First-principles data

crystal; space group; case; theory; cell volume per atom [A^3/atom]
Al8C4S3O; R3m; +0.5% (0001) biaxial strain; DFT (PBEsol); 15.0